Calculated properties

r2SCAN+rVV10 run on CF₂ on the bare InAs(110) surface, molecular adsorbate, areal density 0.64 nm⁻² (remark: a bond of the surface opens) finished: shortest C-In bond length between adsorbate and surface = 2.20 Å, shortest C-As bond length between adsorbate and surface = 2.04 Å, maximum change in C–F bond length upon adsorption = 0.096 Å